First-principles data

* gaseous chd, name: 1,3-cyclohexadiene: G0W0@ωB97X-D3(BJ)//ωB97X-D3(BJ) binding energy of the occupied level numbered 7 from the HOMO, degenerate sets counted once 14.4 eV, binding energy of the occupied level numbered 8 from the HOMO, degenerate sets counted once 14.4 eV, binding energy of the occupied level numbered 9 from the HOMO, degenerate sets counted once 15.3 eV, binding energy of the occupied level numbered 10 from the HOMO, degenerate sets counted once 16.6 eV, binding energy of the occupied level numbered 11 from the HOMO, degenerate sets counted once 17.1 eV, binding energy of the occupied level numbered 12 from the HOMO, degenerate sets counted once 19.3 eV
* gaseous Te(iPr), name: isopropyltellurium: G0W0@ωB97X-D3(BJ)//ωB97X-D3(BJ) (remark: not checked against measurements; a structure keeps a stray imaginary mode) binding energy of the occupied level numbered 7 from the HOMO, degenerate sets counted once 12.7 eV, binding energy of the occupied level numbered 8 from the HOMO, degenerate sets counted once 14.1 eV, binding energy of the occupied level numbered 9 from the HOMO, degenerate sets counted once 14.5 eV, binding energy of the occupied level numbered 10 from the HOMO, degenerate sets counted once 15.1 eV, binding energy of the occupied level numbered 11 from the HOMO, degenerate sets counted once 15.9 eV, binding energy of the occupied level numbered 12 from the HOMO, degenerate sets counted once 17.8 eV
* gaseous ZrCl4(PH3), name: tetrachloro(phosphine)zirconium: G0W0@ωB97X-D3(BJ)//ωB97X-D3(BJ) (remark: not checked against measurements) binding energy of the occupied level numbered 7 from the HOMO, degenerate sets counted once 13.7 eV, binding energy of the occupied level numbered 8 from the HOMO, degenerate sets counted once 15.3 eV, binding energy of the occupied level numbered 9 from the HOMO, degenerate sets counted once 22.3 eV, binding energy of the occupied level numbered 10 from the HOMO, degenerate sets counted once 24.2 eV, binding energy of the occupied level numbered 11 from the HOMO, degenerate sets counted once 24.6 eV, binding energy of the occupied level numbered 12 from the HOMO, degenerate sets counted once 38.6 eV
* gaseous LaCl2(NEtMe), name: dichloro(ethylmethylamido)lanthanum: G0W0@ωB97X-D3(BJ)//ωB97X-D3(BJ) (remark: not checked against measurements) binding energy of the occupied level numbered 7 from the HOMO, degenerate sets counted once 11.6 eV, binding energy of the occupied level numbered 8 from the HOMO, degenerate sets counted once 12.8 eV, binding energy of the occupied level numbered 9 from the HOMO, degenerate sets counted once 13.0 eV, binding energy of the occupied level numbered 10 from the HOMO, degenerate sets counted once 13.8 eV, binding energy of the occupied level numbered 11 from the HOMO, degenerate sets counted once 14.8 eV, binding energy of the occupied level numbered 12 from the HOMO, degenerate sets counted once 15.3 eV
* gaseous Co(iPr-amd), name: (N,N'-diisopropylacetamidinato)cobalt: G0W0@ωB97X-D3(BJ)//ωB97X-D3(BJ) (remark: not checked against measurements) binding energy of the occupied level numbered 7 from the HOMO, degenerate sets counted once 7.9 eV, binding energy of the occupied level numbered 8 from the HOMO, degenerate sets counted once 8.1 eV, binding energy of the occupied level numbered 9 from the HOMO, degenerate sets counted once 9.2 eV, binding energy of the occupied level numbered 10 from the HOMO, degenerate sets counted once 9.7 eV, binding energy of the occupied level numbered 11 from the HOMO, degenerate sets counted once 9.9 eV, binding energy of the occupied level numbered 12 from the HOMO, degenerate sets counted once 10.1 eV
* gaseous HNiPr2, name: diisopropylamine: G0W0@ωB97X-D3(BJ)//ωB97X-D3(BJ) binding energy of the occupied level numbered 7 from the HOMO, degenerate sets counted once 13.8 eV, binding energy of the occupied level numbered 8 from the HOMO, degenerate sets counted once 14.1 eV, binding energy of the occupied level numbered 9 from the HOMO, degenerate sets counted once 15.1 eV, binding energy of the occupied level numbered 10 from the HOMO, degenerate sets counted once 15.6 eV, binding energy of the occupied level numbered 11 from the HOMO, degenerate sets counted once 15.8 eV, binding energy of the occupied level numbered 12 from the HOMO, degenerate sets counted once 16.6 eV
* gaseous MoS, name: molybdenum monosulfide: G0W0@ωB97X-D3(BJ)//ωB97X-D3(BJ) (remark: not checked against measurements) binding energy of the occupied level numbered 7 from the HOMO, degenerate sets counted once 10.3 eV, binding energy of the occupied level numbered 8 from the HOMO, degenerate sets counted once 10.5 eV, binding energy of the occupied level numbered 9 from the HOMO, degenerate sets counted once 10.8 eV, binding energy of the occupied level numbered 10 from the HOMO, degenerate sets counted once 19.6 eV
* gaseous Ga(MeCp)Me, name: methyl(methylcyclopentadienyl)gallium: G0W0@ωB97X-D3(BJ)//ωB97X-D3(BJ) (remark: not checked against measurements) binding energy of the occupied level numbered 7 from the HOMO, degenerate sets counted once 12.4 eV, binding energy of the occupied level numbered 8 from the HOMO, degenerate sets counted once 12.7 eV, binding energy of the occupied level numbered 9 from the HOMO, degenerate sets counted once 13.3 eV, binding energy of the occupied level numbered 10 from the HOMO, degenerate sets counted once 13.8 eV, binding energy of the occupied level numbered 11 from the HOMO, degenerate sets counted once 14.0 eV, binding energy of the occupied level numbered 12 from the HOMO, degenerate sets counted once 14.6 eV
* gaseous Ti(NH2)(NMe2)2, name: amidobis(dimethylamido)titanium: G0W0@ωB97X-D3(BJ)//ωB97X-D3(BJ) (remark: not checked against measurements) binding energy of the occupied level numbered 7 from the HOMO, degenerate sets counted once 12.4 eV, binding energy of the occupied level numbered 8 from the HOMO, degenerate sets counted once 12.8 eV, binding energy of the occupied level numbered 9 from the HOMO, degenerate sets counted once 13.1 eV, binding energy of the occupied level numbered 10 from the HOMO, degenerate sets counted once 13.7 eV, binding energy of the occupied level numbered 11 from the HOMO, degenerate sets counted once 14.9 eV, binding energy of the occupied level numbered 12 from the HOMO, degenerate sets counted once 15.3 eV
* gaseous TaO(OH), name: hydroxooxotantalum: G0W0@ωB97X-D3(BJ)//ωB97X-D3(BJ) (remark: not checked against measurements; spin-contaminated) binding energy of the occupied level numbered 7 from the HOMO, degenerate sets counted once 18.1 eV, binding energy of the occupied level numbered 8 from the HOMO, degenerate sets counted once 27.5 eV, binding energy of the occupied level numbered 9 from the HOMO, degenerate sets counted once 31.4 eV
* gaseous Ru(C4H6)(CO)3, name: (butadiene)tricarbonylruthenium: G0W0@ωB97X-D3(BJ)//ωB97X-D3(BJ) (remark: not checked against measurements) binding energy of the occupied level numbered 7 from the HOMO, degenerate sets counted once 13.5 eV, binding energy of the occupied level numbered 8 from the HOMO, degenerate sets counted once 13.9 eV, binding energy of the occupied level numbered 9 from the HOMO, degenerate sets counted once 15.0 eV, binding energy of the occupied level numbered 10 from the HOMO, degenerate sets counted once 15.6 eV, binding energy of the occupied level numbered 11 from the HOMO, degenerate sets counted once 15.9 eV, binding energy of the occupied level numbered 12 from the HOMO, degenerate sets counted once 15.9 eV
* gaseous V(tBu)Cl3, name: (tert-butyl)trichlorovanadium: G0W0@ωB97X-D3(BJ)//ωB97X-D3(BJ) (remark: not checked against measurements) binding energy of the occupied level numbered 7 from the HOMO, degenerate sets counted once 12.0 eV, binding energy of the occupied level numbered 8 from the HOMO, degenerate sets counted once 12.2 eV, binding energy of the occupied level numbered 9 from the HOMO, degenerate sets counted once 12.5 eV, binding energy of the occupied level numbered 10 from the HOMO, degenerate sets counted once 12.6 eV, binding energy of the occupied level numbered 11 from the HOMO, degenerate sets counted once 12.9 eV, binding energy of the occupied level numbered 12 from the HOMO, degenerate sets counted once 13.0 eV
* gaseous SiOCl, name: chlorooxosilicon: G0W0@ωB97X-D3(BJ)//ωB97X-D3(BJ) (remark: not checked against measurements) binding energy of the occupied level numbered 7 from the HOMO, degenerate sets counted once 13.8 eV, binding energy of the occupied level numbered 8 from the HOMO, degenerate sets counted once 14.2 eV, binding energy of the occupied level numbered 9 from the HOMO, degenerate sets counted once 16.6 eV, binding energy of the occupied level numbered 10 from the HOMO, degenerate sets counted once 17.2 eV, binding energy of the occupied level numbered 11 from the HOMO, degenerate sets counted once 26.5 eV, binding energy of the occupied level numbered 12 from the HOMO, degenerate sets counted once 28.9 eV
* gaseous Hf(NEtMe)2, name: bis(ethylmethylamido)hafnium: G0W0@ωB97X-D3(BJ)//ωB97X-D3(BJ) (remark: not checked against measurements) binding energy of the occupied level numbered 7 from the HOMO, degenerate sets counted once 12.6 eV, binding energy of the occupied level numbered 8 from the HOMO, degenerate sets counted once 13.0 eV, binding energy of the occupied level numbered 9 from the HOMO, degenerate sets counted once 13.9 eV, binding energy of the occupied level numbered 10 from the HOMO, degenerate sets counted once 13.9 eV, binding energy of the occupied level numbered 11 from the HOMO, degenerate sets counted once 14.8 eV, binding energy of the occupied level numbered 12 from the HOMO, degenerate sets counted once 15.6 eV
* gaseous Zr(NHMe)4, name: tetrakis(methylamido)zirconium: G0W0@ωB97X-D3(BJ)//ωB97X-D3(BJ) (remark: not checked against measurements) binding energy of the occupied level numbered 7 from the HOMO, degenerate sets counted once 14.6 eV, binding energy of the occupied level numbered 8 from the HOMO, degenerate sets counted once 15.5 eV, binding energy of the occupied level numbered 9 from the HOMO, degenerate sets counted once 15.6 eV, binding energy of the occupied level numbered 10 from the HOMO, degenerate sets counted once 15.8 eV, binding energy of the occupied level numbered 11 from the HOMO, degenerate sets counted once 21.0 eV, binding energy of the occupied level numbered 12 from the HOMO, degenerate sets counted once 26.0 eV
* gaseous Rh(dmae), name: (2-dimethylaminoethoxo)rhodium: G0W0@ωB97X-D3(BJ)//ωB97X-D3(BJ) (remark: not checked against measurements; a ground state's spin is unsure; spin-contaminated) binding energy of the occupied level numbered 7 from the HOMO, degenerate sets counted once 11.0 eV, binding energy of the occupied level numbered 8 from the HOMO, degenerate sets counted once 12.7 eV, binding energy of the occupied level numbered 9 from the HOMO, degenerate sets counted once 13.0 eV, binding energy of the occupied level numbered 10 from the HOMO, degenerate sets counted once 13.3 eV, binding energy of the occupied level numbered 11 from the HOMO, degenerate sets counted once 13.7 eV, binding energy of the occupied level numbered 12 from the HOMO, degenerate sets counted once 14.5 eV